crystal, space group, theory, E_VBM − E_VBM(opposite spin) [eV], CBM offset between the two spin channels [eV]
C16H20CuN4O6, P-1, r²SCAN+rVV10, 0.14, 1.13
C7H7Cl2CuN7, P-1, r²SCAN+rVV10, 0.31, 2.06
Rb3LiPu2Se6, C2/m, r²SCAN+rVV10, 0.56, 1.64
FeInCr2O8, C2/m, r²SCAN+U, 1.76, 1.20
MoAgCsCl6, P312, r²SCAN+U+rVV10, 0.19, 1.70
NaCuPuCl6, P-31c, r²SCAN+U+rVV10, 0.23, 1.23
VMn3Mg2S8, C2/m, r2SCAN, 0.28, 0.21
PaMnCl6, P-31m, r²SCAN+U+rVV10, 2.18, 0.63
UHg2Cs2Br6, C2/m, r²SCAN+rVV10, 0.57, 0.85
C9H10EuNO12, P-1, r²SCAN+rVV10, 0.08, 2.88
Tl3Ac2PuSe6, C2/m, r²SCAN+rVV10, 0.19, 0.94
Ti5Mn3Y3Ca5O24, P1, r²SCAN+U, 1.91, 0.48
FeMn5MgO12, P1, r²SCAN+U+rVV10, 0.92, 0.98
KCaUBr6, P-31c, r²SCAN+U, 2.47, 0.53
NiHgBaF6, P-31c, r²SCAN+U, 0.07, 0.04
MoCe4O10, R-3m, r²SCAN+U, 1.04, 0.01
PbPaCl6, C2/m, r²SCAN+rVV10, 2.53, 0.39
PuCl4, Cmmm, r²SCAN+rVV10, 0.62, 1.26
CrO5As, P21/c, r²SCAN+U+rVV10, 0.55, 0.78
MnBi2Br8, C2/m, r²SCAN+U+rVV10, 0.49, 0.05
C6H20CuN10, P-1, r²SCAN+rVV10, 0.35, 2.50
C12H12Eu2O16, P-1, r²SCAN+rVV10, 0.09, 2.96
EuHfF7, P21, r2SCAN, 1.14, 3.74
CeBrCl2, P21/m, r²SCAN+U, 0.91, 0.88
ScCeSrO4, Cmc21, r²SCAN+U, 2.07, 0.46
Ag2CoV2S6, C2/m, r2SCAN, 0.02, 0.52
PuFeAcO6, P312, r²SCAN+U, 0.73, 0.68
CeK2RbBr6, P21/c, r²SCAN+U, 1.50, 0.86
K2CuUCl8, P2/m, r²SCAN+U, 0.27, 0.93
SnCrSe3, R-3, r²SCAN+rVV10, 0.20, 0.19
Rb2AsF8, C2/m, r2SCAN, 0.48, 2.89
TiCaRbF6, Imma, r²SCAN+U, 3.99, 0.59